First-principles data

Calculations on monoclinic Fe8Ni(4 0 -1) surface (space group C2/m, No. 12) with r2SCAN meta-GGA yield a surface energy γ of 2.6 J/m2.

With r2SCAN+U, we obtain for bixbyite-type Fe2O3(1 1 1) surface (remark: with the H2O split) a H2O adsorption energy at a metal or metalloid cation site of -1.19 eV and a cation-site adsorption energy of CO relative to that of H2O of 0.86 eV.

Calculations on cubic HfO7V2 (space group Pa-3, No. 205) with r2SCAN+U yield a ρ of 3.73 g/cc and a formation energy with respect to competing phases of -39 meV/atom.

With r2SCAN+rVV10, we obtain for orthorhombic CuS3ScSn (space group Cmc21, No. 36) a ΔHf of -1.1 eV per atom.

With r2SCAN meta-GGA, we obtain for tetragonal NbPd6Zr(0 0 1) surface (space group P4/mmm, No. 123) a surface energy γ of 1.7 J/m2.

With the study of doping limits (r2SCAN, against HSE06's band edges), we obtain for monoclinic MgP2 (space group C2/c, No. 15) a VBM-referenced Fermi energy at the hole-doping limit of -0.45 eV.

With r2SCAN meta-GGA, we obtain for monoclinic CaH2O2(1 1 -1) surface (space group P21/c, No. 14) a surface energy γ of 0.5 J/m2. As measured, CaH2O2 (P-3m1) has a mean surface energy of 1.18 J/m² (296 K, total surface energy, heat of solution).

With DFT (PBEsol), we obtain for triclinic Ca3F40NiTi8 (space group P1, No. 1) a shear elastic modulus of 11 GPa and a Young's modulus of 29 GPa.

With HSE06 hybrid DFT, we obtain for monoclinic Ga2S2Te (space group Cc, No. 9) a calculated Eg^dir of 1.42 eV, a calculated SOC-corrected band gap of 1.38 eV, a ρ of 4.32 g/cc and a formation energy with respect to competing phases of 74 meV/atom.

Calculations on the (100) surface of Nb3In (space group Pm-3n) with r2SCAN meta-GGA yield a surface energy γ of 2.0 J/m2.

Calculations on Pd5AgP (space group P4/mmm) with r2SCAN meta-GGA yield a shear elastic modulus of 49 GPa and a Young's modulus of 134 GPa.

With r2SCAN meta-GGA, we obtain for trigonal Cu2Ni7 (space group P-31m, No. 162) an elongation of the equilibrium crystal habit of 1, a Wulff shape flatness of 1.01, an average surface energy γ_avg of the Wulff particle of 2.097 J/m2, a nanoparticle formation energy (size 5 nm) of 0.219 eV per atom and a Wulff shape sphericity Ψ of 0.93.

With TASK, we obtain for monoclinic BaC2CaO6 (space group P21/m, No. 11) a calculated difference between the minimum direct gap and the fundamental gap with the TASK functional of 0.04 eV.

With r2SCAN meta-GGA, we obtain for trigonal Al14CCo28Si28 (space group P3, No. 143) (without spin polarization) a ΔHf of -0.4 eV per atom.

Calculations on monoclinic Cs3Hg4(4 0 -1) surface (space group C2/m, No. 12) with r2SCAN+rVV10 yield a surface energy γ of 0.2 J/m2.

Calculations on the (11-26) surface of Co3Os4 (space group R-3m) with r2SCAN meta-GGA (remark: perhaps lowered by a distortion) yield a surface energy γ of 2.4 J/m2.